First-principles data

Calculations on a surface Al atom (bonded to 6 Ru and Al, and to O of the adsorbate; 0.1 Å above the adsorbate-free surface's top heavy atom) beside reacted NO (split into N (on Al and Ru) and O (on Al and Ru)) on clean (110) surface of RuAl (θ = 1.00 nm⁻²) with r²SCAN ΔSCF on r²SCAN+rVV10 geometries (remark: its lab check passed, but had no case like this; its calibration, in a metal, may not carry over; other products may be lower) yield a core-level Al 2p3/2 binding energy (from the Fermi level, calibrated to one measured line) of 72.10 eV.
Calculations on a surface Al atom (bonded to 3 O, and to Cl of the adsorbate; 0.5 Å above the adsorbate-free surface's top heavy atom) beside reacted Cl2 (split into Cl (on O) and Cl (on Al)) on clean α-Al2O3(0001) slab (θ = 0.73 nm⁻²) with PBEsol ΔSCF on r²SCAN+rVV10 geometries (remark: its lab check passed, but had no case like this; its calibration, in a metal, may not carry over; other products may be lower) yield a core-level Al 2p3/2 binding energy (from the vacuum level of the adsorbate-free surface, calibrated to one measured line) of 77.68 eV.
Calculations on a surface Al atom (bonded to 3 N, and to Cl of the adsorbate; level with the adsorbate-free surface's top heavy atom) beside intact adsorbed AlMe2Cl on clean (10-10) surface of AlN (θ = 1.08 nm⁻²) with r²SCAN ΔSCF on r²SCAN+rVV10 geometries (remark: its lab check passed, but had no case like this; its calibration, in a metal, may not carry over; at best metastable, as a reacted form is lower) yield a core-level Al 2p3/2 binding energy (from the vacuum level of the adsorbate-free surface, calibrated to one measured line) of 78.16 eV.